formula & space group & case & method & remark & result \\
\hline
tetragonal Zn8SeTe7 & P-4m2 & - & DFT-PBEsol & doubtful: two programs disagree under PBEsol & ε_s 11.5 \\
V5Cu & Cmmm & - & DFT-PBEsol & - & density of states within about 0.2 eV of the Fermi energy 1.211 states/eV per atom; shear modulus (VRH average) 56.10 GPa; Hill-averaged Young's modulus 153.4 GPa; direction-averaged Drude plasma frequency 4.606 eV; ρ × λ (directional average) 7.423 10⁻¹⁶ Ω m²; ν (Hill average) 0.367 \\
MgSe & R3m & +0.8% uniaxial strain along [1-100] & DFT (r2SCAN) & - & mean transverse normal strain -0.271 % \\
Sr4GeTeI2 & P2/m & +1.5% uniaxial strain along [100] & PET-OMAD-S (machine-learned potential) & - & lowest Γ-point phonon frequency excluding acoustic modes (imaginary reported as negative) 31.47 cm⁻¹ \\
tetragonal TaNi & P4/mmm & - & DFT (r2SCAN) & - & D_calc 14.18 g/cc; mean distance to the closest neighbouring atom 2.695 Å; a 2.733 Å; unit cell dimension c 3.757 Å; average distance from the Ni site to its 12 nearest neighbors 2.708 Å \\
monoclinic Ga4NP2As & Pm & - & GFN1-xTB (tight binding) & - & lowest Γ-point phonon frequency excluding acoustic modes (imaginary reported as negative) 59.98 cm⁻¹ \\
orthorhombic YScB4 & Pmma & (2,2) superlattice & DFT (r2SCAN) & - & formation energy from the elements -0.75 eV/atom \\
AgCuCdSiSe4 & I-4 & +1.2% uniaxial strain along [110] & DFT (r2SCAN) & - & cell volume per atom 24.0 Å3/atom \\